Q: What does linear response in r2SCAN give for WNiB2 (Amm2)?
A: The electron-phonon coupling λ is 0.60.

Q: What does linear response in r2SCAN give for NaBaNb₂O₆ (P4/mmm)?
A: The electron-phonon coupling λ is 0.22.